Computed values

r2SCAN with HSE06's shift gives a-Te₄₉As₂₇Se₂₄ (remark: a learned potential made the glass; this method failed a lab check: Tauc gap, between like materials) a calculated band gap energy by the Tauc method of 0.781 eV. r2SCAN with HSE06's shift predicts that amorphous Ti59La41 oxide (remark: a learned potential made the glass) has a calculated band gap energy by the Tauc method of 4.460 eV and an index of refraction (n) for 633 nm light of 2.191. r2SCAN with HSE06's shift gives a-SiO₂-Al₂O₃-ZrO₂ (molar ratio 57:21.2:21.8) (remark: a learned potential made the glass) a calculated band gap energy by the Tauc method of 5.748 eV and an index of refraction (n) for 633 nm light of 1.666. r2SCAN with HSE06's shift gives a-Se₃₉Ge₃₅Si₂₆ (remark: a learned potential made the glass; this method failed a lab check: Tauc gap, between like materials) a calculated band gap energy by the Tauc method of 0.913 eV. r2SCAN with HSE06's shift predicts that a-S₃₅Se₃₅Ge₃₀ (remark: a learned potential made the glass; this method failed a lab check: Tauc gap, between like materials) has a calculated band gap energy by the Tauc method of 1.898 eV. r2SCAN with HSE06's shift gives a-B₂O₃-Al₂O₃ (44 mol% Al₂O₃, balance B₂O₃) (remark: a learned potential made the glass) a calculated band gap energy by the Tauc method of 6.814 eV and an index of refraction (n) for 633 nm light of 1.569. r2SCAN with HSE06's shift gives a-HfO₂-La₂O₃-Ta₂O₅-SiO₂ (molar ratio 60.3:18.6:9.6:11.5) (remark: a learned potential made the glass) a calculated band gap energy by the Tauc method of 5.347 eV and an index of refraction (n) for 633 nm light of 2.005. r2SCAN with HSE06's shift gives amorphous Hf52Si32Sr16 oxide (remark: a learned potential made the glass) a calculated band gap energy by the Tauc method of 5.856 eV and an index of refraction (n) for 633 nm light of 1.814.